Relaxed structures from a DFT study of these cases:
- bulk polar (Pca21) Hf0.5Zr0.5O2; ordered alloy, stress-free
- bulk rock-salt TiN; stress-free
- a shorted capacitor of polar (Pca21) Hf0.5Zr0.5O2 (001) between Ti-ended TiN(111) electrodes; 8 cation planes thick, ordered alloy, rock-salt TiN strained to fit the film, abrupt single-domain model

They can include metastable forms, forms that only their symmetry keeps from distorting, and reference structures, such as a clean host or a free molecule. Many lattices were held, and may come from another functional. Learned potentials proposed many of the starting structures, and made any amorphous part.

A periodic stack of film and electrode (24 Hf, 30 N, 97 O, 40 Ti and 24 Zr atoms), relaxed in r2SCAN+rVV10 with its third lattice vector free:
215
Lattice="5.2453 0 0 0.0046 15.1053 0 0.9958 -7.5111 30" pbc="T T T"
Hf 5.195 9.908 0.026
Zr 2.572 12.571 0.044
O 0.765 1.523 0.625
O 3.438 5.882 0.614
O 3.365 0.76 0.708
O 0.812 6.577 0.696
O 3.468 10.944 0.749
O 0.84 11.532 0.755
O 1.438 3.92 1.042
O 4.072 3.462 1.053
O 4.103 8.523 1.093
O 1.438 13.951 1.112
O 1.466 8.942 1.209
O 4.118 13.561 1.169
Hf 0.211 2.517 2.433
Zr 2.824 4.863 2.429
Zr 2.844 -0.147 2.515
Hf 0.243 7.585 2.482
Zr 2.844 9.94 2.515
Hf 0.231 12.599 2.483
O 4.658 0.764 3.03
O 1.981 1.595 3.05
O 4.576 5.893 3.114
O 1.967 6.577 3.163
O 4.642 10.885 3.189
O 1.997 11.628 3.206
O 1.262 3.924 3.636
O 3.902 3.51 3.668
O 3.925 8.54 3.704
O 1.284 8.948 3.738
O 3.942 13.509 3.709
O 1.283 13.961 3.711
Hf 5.099 -0.172 4.931
Hf 5.129 4.917 4.934
Zr 2.465 2.512 5.002
Zr 2.524 7.561 5.008
Hf 5.151 9.918 5.007
Zr 2.507 12.648 5.055
O 3.242 0.626 5.303
O 0.514 1.663 5.407
O 3.399 5.898 5.709
O 0.721 6.646 5.658
O 3.403 10.914 5.7
O 0.76 11.617 5.717
O 4.134 3.586 6.225
O 1.385 4.112 6.161
O 4.024 -1.511 6.272
O 1.354 -1.063 6.286
O 4.104 8.561 6.262
O 1.459 8.949 6.272
O 2.283 2.036 7.054
Zr 2.775 0.039 7.435
Hf 0.297 2.567 7.376
Zr 2.854 4.769 7.52
Hf 5.473 7.547 7.509
Zr 2.85 9.914 7.529
Hf 5.399 12.616 7.513
O 4.621 0.914 8.115
O 1.985 11.567 8.217
O 4.592 5.887 8.285
O 1.958 6.512 8.257
O 4.595 10.952 8.322
O 3.848 -1.37 8.779
O 3.923 3.5 8.847
O 1.288 3.798 8.797
O 3.937 8.555 8.796
O 1.28 8.894 8.798
O 1.144 -1.38 8.85
O 1.803 0.922 9.047
Hf 5.298 -0.017 9.939
Zr 2.605 -2.448 9.993
Hf 5.185 4.856 10.029
Zr 2.571 7.542 10.018
Hf 5.214 9.939 10.054
Zr 2.532 2.466 10.15
O 3.49 5.94 10.843
O 3.497 10.959 10.815
O 0.847 6.514 10.885
O 0.896 11.528 10.872
O 3.594 0.977 11.027
O 0.781 1.534 11.065
O 4.24 -1.441 11.322
O 1.613 -1.133 11.327
O 1.584 8.9 11.34
O 4.168 3.612 11.368
O 1.51 3.924 11.361
O 4.215 8.598 11.351
Hf 5.559 -2.441 12.529
Zr 2.911 -0.134 12.639
Zr 2.898 4.925 12.576
Hf 5.573 7.619 12.574
Zr 2.935 10.003 12.56
Hf 5.486 2.608 12.653
O 1.945 1.564 13.316
O 4.701 10.975 13.387
O 2.058 11.64 13.409
O 4.64 6.039 13.488
O 2.007 6.563 13.487
O 1.244 -1.07 13.849
O 4.465 1.157 13.768
O 4.041 -1.544 13.87
O 3.979 3.668 13.851
O 1.383 3.905 13.918
O 4.029 8.613 13.899
O 1.41 8.969 13.895
Zr 2.729 2.327 15.014
Zr 2.53 -2.315 15.103
Hf 5.291 4.913 15.082
Zr 2.643 7.633 15.147
Hf 5.23 9.951 15.093
Hf 4.945 -0.164 15.229
O 1.269 -3.817 16.119
O 3.909 -3.832 16.077
O 1.106 1.253 16.065
O 1.353 6.198 16.181
O 3.975 6.288 16.215
O 4.079 3.776 16.262
O 1.102 -1.359 16.372
O 1.358 8.766 16.426
O 4.019 8.794 16.431
O 1.454 3.654 16.453
O 3.851 -1.394 16.636
O 3.88 1.276 16.551
Zr 2.378 0.022 17.264
Hf 5.223 -2.798 17.444
Zr 2.708 4.996 17.446
Hf 5.32 7.416 17.396
Hf 5.279 2.596 17.474
Zr 2.675 10.084 17.528
O 0.893 -4.424 18.702
O 3.548 -3.177 18.74
O 0.97 1.275 18.786
O 3.571 2.93 18.755
O 0.862 -1.597 18.912
O 3.459 -0.097 19.014
Ti 4.388 -4.641 20.046
Ti 1.84 2.937 20.048
Ti 4.352 4.438 20.028
Ti 1.71 6.001 20.043
Ti 1.764 -3.11 20.119
Ti 4.339 1.405 20.135
Ti 4.315 7.461 20.088
Ti 1.668 9.03 20.07
Ti 4.338 -1.608 20.161
Ti 1.698 -0.093 20.189
N 5.22 5.964 21.142
N 2.565 7.497 21.139
N 2.612 -4.621 21.216
N 5.236 -3.112 21.224
N 2.609 1.422 21.242
N 5.262 2.929 21.175
N 2.611 4.462 21.176
N 5.195 8.979 21.194
N 2.594 -1.599 21.273
N 5.207 -0.103 21.271
Ti 0.852 4.455 22.348
Ti 3.47 5.958 22.344
Ti 0.826 -4.609 22.412
Ti 3.486 -3.115 22.43
Ti 3.496 -0.085 22.439
Ti 0.867 1.432 22.411
Ti 3.48 2.952 22.386
Ti 0.851 7.474 22.368
Ti 3.455 8.983 22.377
Ti 0.866 -1.603 22.452
N 4.346 -4.62 23.65
N 4.358 1.425 23.642
N 1.741 2.94 23.615
N 4.362 4.456 23.59
N 1.719 5.968 23.602
N 4.334 7.479 23.61
N 1.717 8.989 23.626
N 1.73 -3.113 23.662
N 4.352 -1.605 23.673
N 1.726 -0.083 23.674
Ti 2.612 4.464 24.823
Ti 5.191 5.975 24.825
Ti 2.594 7.47 24.848
Ti 5.222 -6.124 24.865
Ti 2.602 -4.617 24.891
Ti 5.219 -3.112 24.919
Ti 2.607 -1.592 24.921
Ti 5.229 -0.091 24.927
Ti 2.615 1.42 24.888
Ti 5.22 2.931 24.858
N 3.506 2.953 26.011
N 0.884 4.452 25.999
N 3.459 5.959 26.015
N 6.061 7.478 26.05
N 3.453 -6.128 26.065
N 0.878 -4.606 26.086
N 3.497 -3.12 26.134
N 6.086 -1.586 26.113
N 3.472 -0.086 26.108
N 6.094 1.422 26.091
Ti 1.792 2.94 27.116
Ti 4.38 4.451 27.092
Ti 1.724 5.978 27.122
Ti 1.658 -6.123 27.199
Ti 4.396 -4.671 27.184
Ti 1.752 -3.074 27.181
Ti 4.361 -1.601 27.241
Ti 4.309 1.459 27.214
Ti 4.262 7.464 27.18
Ti 1.748 -0.078 27.253
O 5.309 3.013 28.284
O 2.682 4.484 28.28
O 5.216 -6.253 28.408
O 2.416 7.397 28.445
O 5.096 6.005 28.502
O 2.429 1.52 28.56
Hf 6.076 7.488 29.927
Zr 3.519 -5.071 29.971
Hf 6.146 -2.563 29.979
Zr 3.5 0.02 29.96
